Simulation summary

With a mean-field microkinetic model on RPBE//rev-vdW-DF2 (worse than guessing on published processes), we obtain for the CoSi film grown by thermal ALD from sequential CoH(PF₃)₄ and Si₂H₆ exposures, in that order, on Co/Si-terminated CoSi(100) (doses: 10 Pa for 2 s then 100 Pa for 10 s, with 5 s purges) (remark: this model missed its lab check; growth from the precursor alone may be false; no growth of CoSi; that may be false, as this functional puts deposition too far uphill) a net growth per cycle of cobalt at a deposition temperature of 400 °C of 0.00 atoms/nm² and a net growth per cycle of silicon at a deposition temperature of 400 °C of 0.00 atoms/nm².